DFT results

Calculations on tetragonal sodium copper nitride Na<sub>5</sub>CuN<sub>2</sub> [I4/mmm] with MACE-MPA-0 (machine-learned potential) (remark: doubtful: the cell and its end members may not have kept one structure) yield a ΔE<sub>mix</sub> vs. Pm-3m Cu<sub>3</sub>N and Pm-3m Na<sub>3</sub>N of -141.0 meV/atom.
With HSE, we obtain for Na2CuN [P4/mmm] (remark: doubtful: it includes the strain energy of another functional's geometry) a ΔE<sub>mix</sub> vs. Pm-3m Cu<sub>3</sub>N and Pm-3m Na<sub>3</sub>N of -211.8 meV/atom.